First-principles data

clean Cu2O(111), surface O atom (bonded to Cu, and to C and Al of the adsorbate; 0.7 Å above the adsorbate-free surface's top heavy atom) beside reacted AlMe3 (split into CH3Al (on O), CH3 (on O) and CH3CuO (with CuO from the slab, with no bond to the surface)), coverage = 0.81/nm2 by r2SCAN+rVV10 (remark: another termination may be more stable; the surface is metastable, as it has a lower form; includes a rearrangement of the slab; other products may be lower) -> interatomic distance between bonded O and Cu atoms 1.96 Å, length of the O-C bond to the adsorbed species 1.43 Å, length of the O-Al bond to the adsorbed species 1.80 Å